First-principles data

compound & symmetry & system & functional & remark & result \\
\hline
reaction AlCl3* → AlCl2* + Cl* on Al/Sc-terminated Al3Sc(111) precovered with 2.5 (MeCp) per nm² & - & 2.03 nm² cell & rev-vdW-DF2 & this method missed its lab check on clean surfaces' barriers; the surface itself rearranges; the layer rearranges into a higher form than its reference, and a lower one may exist; an adsorbed state may be short-lived; it may split as it lands; the saddle has no imaginary mode on a rigid slab; may include a further rebuilding of the surface & activation barrier from the adsorbed reactant 0.01 eV \\
indium(III) arsenide (InAs) & #216 & under a constant hydrostatic tension of 2 GPa, in shear on (111) along [11-2], other stresses relaxed, stress and strain counted from the hydrostatic state & HSE06 on r²SCAN geometries & not checked against measurements & ideal shear strength (estimated at r2SCAN's peak strain) 4.83 GPa \\
C on O's site with added H near the interface of amorphous HfO2 on amorphous In3GaZn2O8 & - & 0.5 Å into the amorphous In3GaZn2O8 from interface 1 & HISS & one site in one model; the glass itself may hold the carrier; the passivant doesn't stay bonded at the defect; includes a wider rearrangement of the stack; the same calculation in HSE06 missed its lab check & transition level above valence band of amorphous In3GaZn2O8 (+3/-1) 2.98 eV \\
reaction Al(Me-amd)I* → Al(Me-amd)* + I* on Al-terminated Ni2Al3(10-11) & - & Me-amd: N,N'-dimethylacetamidinate & r²SCAN+rVV10//rev-vdW-DF2 & this method puts whole depositions too far uphill & reaction energy (each species adsorbed separately) 0.04 eV \\
HfO2(001) (monoclinic, clean surface) & - & ordered monolayer of the thiol C7H8S (R-SH → RS* + H*, R = benzyl, H* on a surface anion) & BEEF-vdW on rev-vdW-DF2 geometries & this kind of calculation missed its lab check; at one density or more, includes a rearrangement of the surface & packing density with the lowest energy per molecule (out of 2.53 and 3.79) 2.53 molecules/nm² \\
3C-carborundum & - & hydrogen–aluminum defect pair (H_i–Al_Si), in its lowest form at each charge & r²SCAN & not checked against measurements & lowest principal value of the elastic dipole (positive if it expands the crystal) (charge 0) 3.8 eV; middle principal value of the elastic dipole (positive if it expands the crystal) (charge 0) 9.9 eV; highest principal value of the elastic dipole (positive if it expands the crystal) (charge 0) 12.0 eV \\
the reaction SiH3OCH3* → SiH2OCH3* + H* on Si-terminated HfSi(210) (axes b < c < a) & - & - & harmonic transition-state theory on optB88-vdW//rev-vdW-DF2 & the same calculation in rev-vdW-DF2 missed its lab check on barriers & log10 of the forward rate constant in s⁻¹ (200 °C) 12.3; log10 of the forward rate constant in s⁻¹ (300 °C) 12.5; log10 of the forward rate constant in s⁻¹ (400 °C) 12.6; log10 of the backward rate constant in s⁻¹ (300 °C, per site at unit coverages) 12.5; log10 of the reaction probability per collision from the gas (300 °C) 0.0 \\
bare (100)-oriented germanium surface with asymmetric dimers in a primitive (2×2) pattern & - & C atom (bonded to 2 H, O and C; one of 4 alike) of intact adsorbed Si(OEt)4, coverage 0.78 per nm² & HSE06 ΔSCF on r²SCAN+rVV10 geometries & its lab check passed, but had no case like this & core-level C 1s binding energy (from the vacuum level of the adsorbate-free surface, calibrated to one measured line) 291.79 eV \\
an extra Ge atom in hydrogenated amorphous silicon, with 10% H & - & charge +2, Fermi level at mid-gap, mean over cells' lowest sites & r²SCAN & not checked against measurements; a learned potential made the glass; charge or spin leaves the guest in some cells & solution energy (against bulk Ge) 0.67 eV; solution energy (against a free Ge atom) -3.21 eV \\
amorphous In-Ga mixed oxide with a molar In-to-Ga ratio of 3:1 & - & O atom (bonded to 4 In; 2.96 Å from the defect) at an O vacancy (charge +2; the missing O was bonded to 3 In and 1 Ga; nearest metals In at 2.2 Å, Ga at 2.2 Å, In at 2.3 Å, In at 2.5 Å and In at 3.3 Å) & HSE06 on r²SCAN geometries & such values missed their lab check; a learned potential made the glass; the structure isn't a minimum in HSE06 & quadrupole coupling C_Q of ¹⁷O 3.10 MHz \\
beta-gallia & #12 & chlorine–beryllium defect pair (Cl_O–Be_Ga), charge +1, spin 1/2, on the Ga site with 4 O at a mean 1.84 Å and the O site with 3 Ga at a mean 1.91 Å, about C1 symmetry & DD-PBE0 on HSE06 geometries & - & net spin on all the Be atoms -0.01 electrons; net spin on all the Cl atoms 0.02 electrons; net spin on all the Ga atoms -0.02 electrons; net spin on all the O atoms 1.01 electrons \\
Mo3Al & Pm-3n & Cr3Si-type structure, in shear on (001) along [010], other stresses relaxed & r²SCAN & - & strain energy (at 21% shear strain) 214.2 meV/atom; strain energy (at 24.5% shear strain) 282.6 meV/atom; strain energy (at 28% shear strain) 356.2 meV/atom; strain energy (at 31.5% shear strain) 433.0 meV/atom; strain energy (at 35% shear strain) 510.3 meV/atom; strain energy (at 38.5% shear strain) 586.2 meV/atom \\
gaseous SiHMe(OEt) & - & name: ethoxohydrido(methyl)silicon & G0W0@ωB97X-D3(BJ)//ωB97X-D3(BJ) & not checked against measurements & binding energy of occupied level 19 (counted from the highest, with levels of like energy grouped) 31.0 eV \\
bare AlN(10-10) & - & ordered monolayer of the carboxylic acid C3H6O2 (R-COOH → RCOO* + H*, R = ethyl, H* on a surface anion), 3.24 molecules per nm², 1 per cell & rev-vdW-DF2 & this kind of calculation missed its lab check; such changes were mostly too negative & change in work function on coating (the step in the vacuum level, with no band bending) -1.87 eV \\
monoclinic zirconium oxide & - & niobium–carbon defect pair (Nb_Zr–C_O), charge 0, spin 1/2, on the O site with 4 Zr at a mean 2.21 Å, about C1 symmetry, nucleus: Nb with 6 O at 1.94 to 2.33 Å and 1 C at 2.01 Å, part of the defect, 2.01 Å from the atom with the most spin & PBEsol on HSE06 geometries & transition-metal guests' couplings missed their lab check; this charge is never the stable one & isotropic ⁹³Nb hyperfine coupling a -28.5 MHz; axial ⁹³Nb hyperfine coupling b (A∥ = a + 2b) 5.46 MHz \\
magnesia (MgO) & #225 & silver-on-magnesium substitution, charge +1, spin 1, about Oh symmetry, nucleus: Mg with 6 O at 2.08 to 2.13 Å, 3.01 Å from the atom with the most spin, mean of 12 alike & r²SCAN on HSE06 geometries & the sign means little, as η is near 1 & quadrupole coupling eQVzz/h of ²⁵Mg -1.41 MHz \\
Ir(111) surface with a 1/4 ML (2×2) oxygen overlayer in fcc hollow sites & - & C atom (bonded to 2 H and 2 C; one of 5 alike) of intact adsorbed (1,5-cyclooctadiene)(ethylcyclopentadienyl)iridium, coverage 0.98 per nm² & r²SCAN+rVV10 & - & bond length C-H 1.09 Å; shortest bond length C-C 1.52 Å; longest bond length C-C 1.53 Å; height above the adsorbate-free surface's top heavy atom 5.5 Å \\
substitutional Mo (Ni site) at the (101) twin boundary of NiSi in the MnP structure & - & 0.99 solute atoms per nm² & r²SCAN & not checked against measurements; a lower structure may exist & segregation energy from the same sort of site in bulk NiSi (negative if bound) (most stable site) -0.23 eV \\
α-quartz SiO2 & P3221 & N on O's site next to Sn on Si's site, in its lowest form at each charge & r²SCAN & the supercell may bias an open shell's anisotropy; not checked against measurements & lowest principal value of the elastic dipole (positive if it expands the crystal) (charge 0) 0.3 eV; middle principal value of the elastic dipole (positive if it expands the crystal) (charge 0) 4.1 eV; highest principal value of the elastic dipole (positive if it expands the crystal) (charge 0) 7.3 eV \\
platinum monosilicide (PtSi) & #62 & substrate-free layer, 1.68 nm thick, parallel to the (100) plane, 24 atomic layers, both faces Si-terminated and cut 0.96 Å above the next Pt layer & RPBE on rescaled r²SCAN geometries & - & density of states at the Fermi level 0.276 states/(eV atom) \\
clean Si(001)-(2×1) with its surface layer replaced by Sb & - & neutral N atom on Si's site, 2.36 nm² cell & r²SCAN+rVV10 & includes a rearrangement of the surface & mean length of the N atom's bonds to the host (in the second atomic layer) 1.91 Å; mean length of the N atom's bonds to the host (in the third atomic layer (between the dimer rows)) 1.83 Å; mean length of the N atom's bonds to the host (in the third atomic layer (under a dimer row)) 1.82 Å; mean length of the N atom's bonds to the host (in the fourth atomic layer (between the dimer rows)) 1.84 Å; mean length of the N atom's bonds to the host (in the fourth atomic layer (under a dimer row)) 1.83 Å; mean length of the N atom's bonds to the host (in the sixth atomic layer) 1.84 Å \\
amorphous In-Ga mixed oxide with a molar In-to-Ga ratio of 1:5 & - & Ga atom (bonded to 4 O; 3.33 Å from the defect) at interstitial H (charge -1; as a hydroxyl; nearest metals In at 2.5 Å, Ga at 2.6 Å, Ga at 2.6 Å, In at 3.0 Å and Ga at 3.2 Å) & r²SCAN & not checked against measurements; a learned potential made the glass; metals trap two of the electrons, and in HSE06 such forms are almost never as stable as charge +1; without the cell's charged background, about 0.2 eV higher per unit of positive charge; with the core hole its sign may differ & initial-state Ga 1s binding-energy shift (relative to its element's mean in the defect-free film) -0.08 eV; initial-state Ga 1s binding-energy shift (relative to the same atom without the defect) 0.04 eV \\
gaseous GaH(PH3) & - & name: hydrido(phosphine)gallium & binary-encounter-Bethe (BEB) theory on G0W0 levels//ωB97X-D3(BJ) & not checked against measurements & total electron-impact ionization cross section at 8 eV 0.0843 Å²; total electron-impact ionization cross section at 10 eV 0.760 Å²; total electron-impact ionization cross section at 12 eV 1.65 Å²; total electron-impact ionization cross section at 15 eV 2.99 Å²; total electron-impact ionization cross section at 20 eV 5.32 Å²; total electron-impact ionization cross section at 30 eV 8.04 Å² \\
gaseous Ga(O)Me & - & name: methyloxogallium & binary-encounter-Bethe (BEB) theory on G0W0 levels//ωB97X-D3(BJ) & not checked against measurements & electron-impact ionization rate coefficient (Maxwellian electrons, kT = 2 eV) 2.5e-16 m³/s; electron-impact ionization rate coefficient (Maxwellian electrons, kT = 3 eV) 1.9e-15 m³/s; electron-impact ionization rate coefficient (Maxwellian electrons, kT = 5 eV) 1.1e-14 m³/s; electron-impact ionization rate coefficient (Maxwellian electrons, kT = 10 eV) 5.6e-14 m³/s \\